DFT results

optB88-vdW+SOC run on ScNi5 (P6/mmm), Al substituting for Ni (6-fold site), 10% Al finished: density of states N(E) averaged over approximately EF ± 0.4 eV = 1.029 states/eV per atom, maximum atom-resolved spin moment = 0.035 Bohr magnetons
DFT-LDA run on fluorite-type PtSn2, copper on the platinum site (Cu_{Pt}), site fraction 1/8 finished: density of states N(E) averaged over approximately EF ± 0.4 eV = 0.382 states/eV per atom